Simulation summary

RPBE at r2SCAN's lattice run on wurtzite gallium nitride in No. 186, P incorporated on the N sublattice complexed with Ge incorporated on the Ga sublattice (PN–GeGa), charge state +1, Cs symmetry finished: bond length P-Ge (at the defect) = 2.176 Å